Computed values

amorphous SiO₂ bearing F, in a rearranged configuration, one impact of a neutral 25 eV Kr atom, incident along the surface normal, aim point 0.1 Å from the topmost Si, trajectory 0.89 Å from F (0.8 Å above the top) and 0.10 Å from Si (0.4 Å below the top), T = 0 K by r2SCAN molecular dynamics (remark: not checked against measurements; the total energy wasn't well conserved; one trajectory, not a mean; a learned potential made the glass) => Kr kinetic energy after reflection 0.54 eV, E_out/Ein for reflected Kr 2.1 %